Computed values

r2SCAN predicts that polar Pca2₁ HfO2 containing Y on 6.25% of cation sites together with compensating O-site vacancies on 1.56% of O sites (film constrained in plane to the (111) net of the polar phase, biaxially strained by 0%, own lowest-energy orientation, alloy modeled by one Hf30Y2O63 SQS) (remark: not checked against measurements) has a smallest of the three pseudocubic lattice parameters of 5.048 Å, an intermediate pseudo-cubic cell parameter of 5.095 Å and a longest pseudocubic axis of 5.256 Å.

LDA gives polar Pca2₁ HfO2 containing Er on 6.25% of cation sites together with compensating O-site vacancies on 1.56% of O sites (film constrained in plane to the (001) net of the polar phase, biaxially strained by -2%, own lowest-energy orientation, alloy modeled by one Hf30Er2O63 SQS) (remark: not checked against measurements) a smallest of the three pseudocubic lattice parameters of 4.891 Å, an intermediate pseudo-cubic cell parameter of 5.089 Å and a longest pseudocubic axis of 5.215 Å.

LDA gives Al-doped antipolar orthorhombic Pbca Hf0.75Zr0.25O2 with 12.5% Al on the cation sites and 3.12% charge-compensating O vacancies on the O sites (zero stress, one Hf21Zr7Al4O62 special quasirandom structure (SQS)) (remark: not checked against measurements) a smallest of the three pseudocubic lattice parameters of 4.956 Å, an intermediate pseudo-cubic cell parameter of 5.019 Å and a longest pseudocubic axis of 5.113 Å.

r2SCAN predicts that S-substituted tetragonal HfO2 (P42/nmc) with S on 3.12% of the anion sites (relaxed lattice, Hf32O62S2 simulation cell) (remark: not checked against measurements; the tetragonal cell is distorted, and is tetragonal only on average) has a smallest of the three pseudocubic lattice parameters of 5.119 Å, an intermediate pseudo-cubic cell parameter of 5.127 Å and a longest pseudocubic axis of 5.218 Å.

HSE06 gives tetragonal (P42/nmc) ZrO2 with Si on 3.12% of the cation sites and Ti on 3.12% of the cation sites (stress-free, one quasi-random Zr30SiTiO64 cell) (remark: not checked against measurements) a smallest of the three pseudocubic lattice parameters of 5.062 Å, an intermediate pseudo-cubic cell parameter of 5.066 Å and a longest pseudocubic axis of 5.215 Å.

PBEsol gives ZrO2:(Al,Ta) in the polar Pca2₁ phase, on 6.25% and 6.25% of cation sites respectively (film constrained in plane to the (001) net of the polar phase, biaxially strained by +2%, own lowest-energy orientation, alloy modeled by one Zr28Al2Ta2O64 SQS) (remark: not checked against measurements) a smallest of the three pseudocubic lattice parameters of 4.959 Å, an intermediate pseudo-cubic cell parameter of 5.112 Å and a longest pseudocubic axis of 5.362 Å.

r2SCAN gives non-polar orthorhombic (Pbcn) HfO2 with Al on 12.5% of the cation sites and compensating vacancies on 3.12% of the O sites (clamped to the polar phase's (001) plane at -2% biaxial strain, in its own lowest orientation, one quasi-random Hf28Al4O62 cell) (remark: not checked against measurements) a smallest of the three pseudocubic lattice parameters of 4.883 Å, an intermediate pseudo-cubic cell parameter of 5.172 Å and a longest pseudocubic axis of 5.658 Å.